First-principles data

non-crystalline (Ta2O5)0.538(HfO2)0.262(TiO2)0.2 was studied in r2SCAN+rVV10 (remark: a learned potential made the glass; this method failed its lab check; its conductivities tend to be low), where its Allen-Feldman thermal conductivity at 300 K equals 0.697 W/(m K) and its thermal diffusivity at 300 K equals 0.308 mm²/s.
Within r2SCAN+rVV10, amorphous Zn77Ge13W10 oxide (remark: a learned potential made the glass; this method failed its lab check; its conductivities tend to be low) is found to have a Allen-Feldman thermal conductivity at 300 K of 0.677 W/(m K) and a thermal diffusivity at 300 K of 0.261 mm²/s.
Within r2SCAN+rVV10, non-crystalline (Ta2O5)0.42(La2O3)0.261(HfO2)0.319 (remark: a learned potential made the glass; this method failed its lab check; its conductivities tend to be low) is found to have a Allen-Feldman thermal conductivity at 300 K of 0.687 W/(m K) and a thermal diffusivity at 300 K of 0.305 mm²/s.
non-crystalline Ge48As13Te39 was studied in r2SCAN+rVV10 (remark: a learned potential made the glass; this method failed its lab check; its conductivities tend to be low), where its Allen-Feldman thermal conductivity at 300 K equals 0.176 W/(m K) and its thermal diffusivity at 300 K equals 0.128 mm²/s.